C₄CrTi₂V [C2/m], +0.8% biaxial strain in the (100) plane by DFT (r2SCAN) -> volume 9.4 Å³ per atom
HfTa2W2C5 [Imm2], +1.2% uniaxial strain along [010] by SevenNet-l3i5 (machine-learned potential) -> volume 11.3 Å³ per atom